Calculated properties

According to detailed balance with unit sticking on r²SCAN+rVV10//rev-vdW-DF2, Al(C2H5)2Cp adsorbed on Al/Sc-terminated Al3Sc(111) (remark: the same calculation in rev-vdW-DF2 missed its lab check on binding energies) has a lg(k_des/s⁻¹) at T = 200 °C of 1.7, a lg(k_des/s⁻¹) at T = 300 °C of 4.8 and a lg(k_des/s⁻¹) at T = 400 °C of 7.0.

According to transition-state theory on optB88-vdW//r²SCAN+rVV10, the reaction SiMe2(nOct)(NMe2) → C12H28NSi* + H* (by C-H scission; SiMe2(nOct)(NMe2) = (dimethylamino)dimethyl(octyl)silane) on bare Ru(0001) (1.57 nm² cell, gas at 10 Pa) (remark: r2SCAN+rVV10 missed its lab check on sticking probabilities; assumes that the H is carried off; crowded by its periodic images) has a log10 of the net rate per site in s⁻¹ at 150 °C, ignoring competing reactions of 4.2, a log10 of the net rate per site in s⁻¹ at 250 °C, ignoring competing reactions of 4.2, a log10 of the net rate per site in s⁻¹ at 350 °C, ignoring competing reactions of 4.2 and a log10 of the net rate per site in s⁻¹ at 450 °C, ignoring competing reactions of 4.1.